* CrVN2 in P63/mmc: r²SCAN magnetic moment per atom 0.00 μB per atom
* AlIr2O6 in P42/mnm, (101) surface: r²SCAN surface energy 2.25 J/m²